Computed values

C at a subsurface interstitial site of Al-terminated RuAl(100), 1.4 C atoms/nm², most stable site up to 2.15 Å deep
functional: rev-vdW-DF2
maximum displacement of the host atoms: 0.96 angstrom
strain energy in the host matrix: 2.03 eV

transition state for inward diffusion of H at IrAl(110) with mixed Al/Ir termination, the most weakly bound atom of an adsorbed layer of 9.8 H atoms/nm² (5 per cell), with the others left on the surface, between its most stable site up to 2.15 Å deep and that 2.15 to 4.3 Å deep
functional: rev-vdW-DF2
max. host atom displacement (combined effect of all H in the cell): 0.18 angstrom
energy needed to deform the host lattice to accommodate all H atoms in the cell: 0.48 eV

subsurface interstitial S under the Ni/Si-terminated NiSi(111) surface, axes b < a < c, 1.3 S atoms/nm², most stable site 2.15 to 4.3 Å deep
functional: rev-vdW-DF2
remark: a host atom moved far off its site; metastable, as a structure with a displaced host atom lies over 1 eV lower
maximum displacement of the host atoms: 1.37 angstrom
strain energy in the host matrix: 3.71 eV

the transition state for diffusion of F into the W(110) surface, 1.8 F atoms/nm², between its most stable site up to 2.15 Å deep and that 2.15 to 4.3 Å deep
functional: rev-vdW-DF2
maximum displacement of the host atoms: 0.36 angstrom
strain energy in the host matrix: 2.95 eV